We ran r²SCAN on CuSi2P3 [Cc] and found that its average volume per atom is 18 Å³ per atom.

We ran HSE on La3CuSnSe3 [Cc] and found that its calculated band-gap energy is 0.7 eV.

When TiWC2 [I4_1/amd] is calculated with r²SCAN, the average volume per atom is 10 Å³ per atom.

When Sc5Sb4Te [Immm] is calculated with r2SCAN+rVV10, the G is 44 GPa and the modulus of elasticity in tension is 110 GPa.

We ran HSE on Sb2O3 [P2_1/c] and found that its calculated E_g^dir is 3.88 eV and its calculated E_gap with SO coupling is 3.79 eV. Measurements on Sb2O3 (orthorhombic, Pccn) find an optical gap of 3.3 eV. Measurements on Sb2O3 (senarmontite, Fd-3m) find a band gap of 4.2 eV.

When YFeWO6 [Pna21] is calculated with r2SCAN+U, the ΔH_f is -2.6 eV atom⁻¹.

When CsPtGa4Sn2 [P4/mmm] is calculated with r2SCAN+rVV10, the average volume per atom is 23 Å³ per atom.

When ScIrO4 [P2_1/c] is calculated with r2SCAN+rVV10, the G is 72 GPa and the modulus of elasticity in tension is 192 GPa.

We ran r²SCAN on the (0001) Ti4Au2SiC2 surface [P6_3/mmc] and found that its surface energy is 0.8 J/m2.

We ran HSE on TaNi2Se2 [Pnma] and found that its calculated band-gap energy is 0.0 eV.

When Hf3N4 [Pnma] is calculated with r²SCAN, the density ρ is 12.00 g/cm³, the energy relative to competing phases is 83 meV per atom and the cohesive energy is 7.30 eV atom⁻¹. As measured, Hf3N4 (cubic (c-Hf3N4), I-43d) has a density of 13.06 g/cm³.

We ran a learned potential (on structures that it relaxed and DFT didn't) on La3Sc2Al3O12 [Ia-3d] (ion: O, by: vacancy, directions: 1) and found that its ML-potential V_O hopping barrier E_mig for the easiest percolating pathway is 1.22 eV.

When K2NiF4-type Ca2SiO4 is calculated with HSE, the calculated E_g^dir is 6.95 eV.

We ran r2SCAN+rVV10 on the (11-3) Li2Ca6Mg3ZrS12 surface [Cm] and found that its surface energy is 0.8 J/m2.

We ran r²SCAN on ZnTeO4 [P2/c] and found that its magnetization M is 0.0 Bohr magnetons per atom.

We ran r²SCAN on BaBi4Ti4O15 [P1] and found that its magnetization M is 0.0 Bohr magnetons per atom.